DFT results

Crystal; Case; Method; Remark; Ionisation energy [eV]
gallium selenide (GaSe); 2D form, -0.8% biaxial strain in its plane; GGA-PBE; -; 5.84
AlBAs2; sheet; rSCAN; -; 5.34
GeBiInTe4; 2D form; GGA-PBEsol; doubtful; 5.22
MnBiSbSe4; sheet; SCAN; -; 5.30
nickel chloride (NiCl2); 2D form; HSE; -; 8.20
Sb2Ge3O9; sheet, +1.5% uniaxial strain in its plane, at right angles to a shortest lattice vector, other dimensions held; GGA-PBEsol; -; 6.44
BN; 2D form; r²SCAN; -; 6.04
gallium telluride (GaTe); 2D form, +1% biaxial strain in its plane; GGA-PBE; -; 5.02
bismuth telluride (Bi2Te3); 2D form; HSE; -; 5.75
BiSb3Te6; sheet; GGA-PBEsol; -; 5.05
MoSSe; 2D form, -1.5% biaxial strain in its plane; GGA-PBEsol; -; 5.53
molybdenum telluride (MoTe2); 2D form; GGA-PBEsol; -; 4.94
Sb2Se3; 2D form, -1% biaxial strain in its plane; PBEsol+D3; -; 5.07
In2TeSe; 2D form; HSE06@PBE; doubtful; 5.83
Sn3PbS2Se2; 2D form, +0.75% biaxial strain in its plane; GGA-PBEsol; doubtful; 4.54
NbOI2; 2D form; r²SCAN; -; 5.49
InTe; sheet; HSE; -; 5.37
ZnO; sheet, +1.5% biaxial strain in its plane; HSE06@PBE; -; 5.72
Ge4SSeTe2; 2D form, +3% biaxial strain in its plane; DFT-LDA; -; 4.69
WSSe; 2D form; r²SCAN; doubtful; 5.29
AsSbS3; 2D form; GGA-PBEsol; doubtful; 5.87
Bi2Al2As3Br3; 2D form; rVV10; doubtful; 5.28
InSe; sheet, +1.5% biaxial strain in its plane; GGA-PBE; -; 5.87
vanadium rhenium sulfide (VReS4); 2D form, -2% biaxial strain in its plane; HSE; -; 6.14
titanium tin sulfide (TiSnS4); 2D form; PW91; -; 6.46
indium gallium sulfide (InGaS2); 2D form, on the lattice of InGaSe2; GGA-PBEsol; doubtful; 6.20
AlPS4; sheet; HSE; -; 6.90
titanium bromide (TiBr2); 2D form, +2.4% uniaxial strain along a shortest lattice vector; r²SCAN+rVV10; -; 4.56
tin selenide (SnSe2); 2D form, +2% biaxial strain in its plane; PBEsol+D3(BJ); -; 6.25
Sb6SSe4Te4; sheet; DFT-LDA; doubtful; 5.59
Al2SeS; 2D form, -2% biaxial strain in its plane; GGA-PBE; doubtful; 6.05
InSbS3; 2D form; rSCAN; doubtful; 6.57